amorphous InGaZnO_x (In/Ga/Zn molar ratio 5/1/3), Zn atom (bonded to 4 O; 2.68 Å from the defect) at interstitial H (charge -1; as H on metal; nearest metals In at 1.8 Å, In at 1.9 Å, Zn at 2.7 Å, Zn at 3.4 Å and In at 3.4 Å) by r2SCAN (remark: not checked against measurements; a learned potential made the glass; usually not the lowest form at this charge; includes a lasting rearrangement of the glass; without the cell's charged background, about 0.2 eV higher per unit of positive charge; with the core hole its sign may differ) -> Zn 1s binding energy shift without final-state effects, relative to the Zn average in the defect-free film 0.01 eV, initial-state ΔBE(Zn 1s) vs. the same atom without the defect -0.17 eV